First-principles data

| compound | space group | case | functional | result |
|---|---|---|---|---|
| Sr3Al2Te2O12 | P-4m2 | - | r2SCAN | crystallographic density D_x 5.63 g/cm3; energy relative to the most stable decomposition products 56 meV atom⁻¹; E_coh 5.11 eV per atom |
| Mo4CrGeB2 | I4/mcm | - | r2SCAN | crystallographic density D_x 8.88 g/cm3; energy relative to the most stable decomposition products 4 meV atom⁻¹; E_coh 5.60 eV per atom; DOS at the Fermi level 0.57 per eV per atom |
| Sc2ClF5 | C2/m | - | r2SCAN+rVV10 | crystallographic density D_x 2.92 g/cm3; E_coh 5.69 eV per atom |
| Tl2PtS2 | Immm | - | r2SCAN | crystallographic density D_x 9.02 g/cm3; energy relative to the most stable decomposition products 33 meV atom⁻¹; E_coh 3.61 eV per atom; DOS at the Fermi level 0.07 per eV per atom |
| Tc2Al5 | C2/m | - | r2SCAN | crystallographic density D_x 5.52 g/cm3; E_coh 4.88 eV per atom; DOS at the Fermi level 0.193 per eV per atom |
| Na3Lu4Ti2O8 | R-3m | - | r2SCAN | crystallographic density D_x 7.52 g/cm3; energy relative to the most stable decomposition products 130 meV atom⁻¹; E_coh 5.90 eV per atom; DOS at the Fermi level 0.12 per eV per atom |
| La2Cu2In | P4/mbm | - | r2SCAN | crystallographic density D_x 7.11 g/cm3; energy relative to the most stable decomposition products 2 meV atom⁻¹; E_coh 3.98 eV per atom; DOS at the Fermi level 0.69 per eV per atom |
| Li5Mn3O8 | C2/m | - | r2SCAN+U | crystallographic density D_x 4.00 g/cm3; energy relative to the most stable decomposition products 43 meV atom⁻¹ |
| LiIn2SbO6 | Pmn21 | - | r2SCAN | crystallographic density D_x 6.18 g/cm3; energy relative to the most stable decomposition products -13 meV atom⁻¹; E_coh 4.46 eV per atom |
| Mn7Cl12 | P1 | - | r2SCAN | crystallographic density D_x 2.84 g/cm3; energy relative to the most stable decomposition products 153 meV atom⁻¹; E_coh 3.39 eV per atom |
| Tl2NiMnO6 | R-3 | - | r2SCAN+U | crystallographic density D_x 9.26 g/cm3; energy relative to the most stable decomposition products 40 meV atom⁻¹ |
| SrNi3Pd2Si3 | Cmcm | no spin | r2SCAN | crystallographic density D_x 6.80 g/cm3; E_coh 4.82 eV per atom; DOS at the Fermi level 0.41 per eV per atom |